Computed values

hybrid DFT (HSE06) run on CsRbSrSe2O8 (space group R3m, rhombohedral) (remark: doubtful: the cell and its end members may not have kept one structure) finished: energy of mixing from Rb2SrSe2O8 and Cs2SrSe2O8 in the R-3m structure = 3.098 meV/atom